{"compound": "Cu5Ag3", "space_group": "Cmmm, no. 65", "method": "SCAN", "near-Fermi-level density of states (DOS, window half-width ≈ 0.4 eV) [states/eV per atom]": 0.282}